A neutral Ge-on-Sn antisite in SnGe3Te4 (R3m) (32-atom cell) was studied in WC, where its calculated largest energy gap near the Fermi level equals 0.314 eV and its calculated electronic gap between occupied and empty levels equals 0.314 eV.

Within HSE06+BSE, Mg₂ZrTiO₆ (R3, no. 146) is found to have a binding energy of the lowest zero-momentum exciton of 1.078 eV, a lowest bright exciton energy of 4.521 eV, a strong optical absorption onset E_onset at 10 μm⁻¹ of 4.534 eV, an optical reflectivity at a wavelength of 589 nm of 14.13 % and a n at 589 nm of 2.205.